Task: estimate the r²SCAN+rVV10 result for face-centered cubic Pt (100)/half-Heusler YNiSb (110), coincidence cell 3.
Answer: shortest interatomic distance across the interface 2.47 Å and interface dipole potential step ΔV 2.26 eV

Q: What does r²SCAN+rVV10 give for Im-3m Ta(110) on P-3m1 MgCl2(0001)?
A: The shortest interatomic distance across the interface is 3.77 Å and the interface dipole potential step ΔV is 0.622 eV.